Simulation summary

Fr$_{3}$ZnBr$_{5}$ [#140] / r2SCAN+rVV10 / E$_{form}$: -1.72 eV atom⁻¹
CoAu$_{2}$Zn$_{5}$ [#139] / r2SCAN meta-GGA / DOS(E$_{F}$) (with SOC): 0.23 per eV per atom
ordered Mg$_{0.8}$Zn$_{0.2}$Pd$_{3}$ [#123] / r2SCAN meta-GGA / unscreened Drude ħω_p: 5.20 eV / unscreened plasma energy (minimum over polarisation directions): 5.03 eV / −Re(ε)/Im(ε) at a wavelength of 633 nm: 0.32 / solar-weighted absorptance of an optically thick sample: 32 % / T$_{vis}$ of a 10 nm film: 25 % / width of the photon-energy range with hyperbolic dispersion: 0.00 eV
CaPb$_{2}$As$_{2}$ [#166] / r2SCAN+rVV10 / electric field gradient V$_{zz}$ at Ca: 0.36 ×10²¹ V/m² / asymmetry parameter η of the Ca EFG tensor: 0.00 / magnitude of e²qQ/h at the Ca site: 0.357 MHz / highest pure quadrupole resonance frequency of calcium: 0.077 MHz / electric field gradient V$_{zz}$ at Pb: -11.2 ×10²¹ V/m² / asymmetry parameter η of the Pb EFG tensor: 0.00
AgS$_{2}$IO$_{8}$ [#12] / r2SCAN+rVV10 / E$_{form}$: -0.99 eV atom⁻¹
Na$_{3}$Fe(SO$_{4}$)$_{3}$ [#148] / r2SCAN+U / volume: 12.4 Å³/atom
BaPd2GaSn [P4/nmm] / r2SCAN meta-GGA / Ba 5p electron count per atom (filled states): 5.9 / Ba 5p-band center vs. E$_{F}$ (occupied states): -13.37 eV / Pd 4d electron count per atom (filled states): 9.4 / Pd 4d-band center vs. E$_{F}$ (occupied states): -3.09 eV / Ga 4s electron count per atom (filled states): 1.4 / Ga 4s-band center vs. E$_{F}$ (occupied states): -6.26 eV
CaMg$_{3}$Rh$_{4}$ [#123] / r2SCAN meta-GGA / bulk modulus B$_{0}$: 108 GPa